First-principles data

Q: What does r²SCAN+rVV10 give for vanadium(III) chloride (VCl₃) in No. 167?
A: The magnetic moment per atom is 0.50 Bohr magnetons per atom.

Q: What does r²SCAN give for Ti₆Pd₅As₆ in No. 38?
A: The magnetic moment per atom is 0.00 Bohr magnetons per atom.

Q: What does r²SCAN+rVV10 give for CrBrCl2 in C2/m (remark: the magnetic order is undecided)?
A: The magnetic moment per atom is 0.75 Bohr magnetons per atom.

Q: What does r²SCAN+U give for iron(II) titanate (FeTiO₃) in No. 33?
A: The magnetic moment per atom is 0.00 Bohr magnetons per atom.

Task: estimate the PBE result for Cs₂CrBr₄ in No. 64.
Answer: magnetic moment per atom 0.57 Bohr magnetons per atom

Task: estimate the r²SCAN result for K₂V₂Br₅F in No. 31.
Answer: magnetic moment per atom 0.00 Bohr magnetons per atom

Q: What does r²SCAN+U give for MnNbSbO₆ in No. 149?
A: The magnetic moment per atom is 0.00 Bohr magnetons per atom.

Task: estimate the r²SCAN result for ScHfAsTe in No. 160.
Answer: magnetic moment per atom 0.00 Bohr magnetons per atom

Task: estimate the r²SCAN result for Y₂FeSi₂ in No. 12.
Answer: magnetic moment per atom 0.00 Bohr magnetons per atom

Q: What does r²SCAN give for Ba₃TaSe₅ in No. 193?
A: The magnetic moment per atom is 0.09 Bohr magnetons per atom.

Task: estimate the r²SCAN result for MgBe(SO4)2 in P-4.
Answer: magnetic moment per atom 0.00 Bohr magnetons per atom

Task: estimate the r²SCAN+rVV10 result for HgInGaTe₄ in No. 82.
Answer: magnetic moment per atom 0.00 Bohr magnetons per atom

Q: What does HSE06+D3 give for BaHfSe₃ in No. 194?
A: The magnetic moment per atom is 0.00 Bohr magnetons per atom.

Q: What does r²SCAN+U give for LiMgFeF₆ in No. 102?
A: The magnetic moment per atom is 0.00 Bohr magnetons per atom.

Task: estimate the r²SCAN result for KLaCrRuO6 in F-43m.
Answer: magnetic moment per atom 0.00 Bohr magnetons per atom

Q: What does HSE06 give for Ra4TiSi3O12 in P1?
A: The magnetic moment per atom is 0.00 Bohr magnetons per atom.

Task: estimate the PBE result for LuZrCl7 in C2/m.
Answer: magnetic moment per atom 0.00 Bohr magnetons per atom

Q: What does r²SCAN give for Np₃Ir₃Ga₈ in No. 44?
A: The magnetic moment per atom is 0.00 Bohr magnetons per atom.

Q: What does r²SCAN give for MgFeNi₆H₂ in No. 225?
A: The magnetic moment per atom is 0.56 Bohr magnetons per atom.

Task: estimate the r²SCAN+U result for Y3Co3Fe2O12 in Ia-3d.
Answer: magnetic moment per atom 0.10 Bohr magnetons per atom

Task: estimate the r²SCAN result for CaAuP in No. 216.
Answer: magnetic moment per atom 0.00 Bohr magnetons per atom

Task: estimate the r²SCAN+rVV10 result for RbGd₃O₄F₂ in No. 164.
Answer: magnetic moment per atom 0.00 Bohr magnetons per atom

Task: estimate the r²SCAN result for Mg2IrH7 in Fm-3m.
Answer: magnetic moment per atom 0.00 Bohr magnetons per atom

Q: What does r²SCAN give for CrNiB in Cmcm?
A: The magnetic moment per atom is 0.00 Bohr magnetons per atom.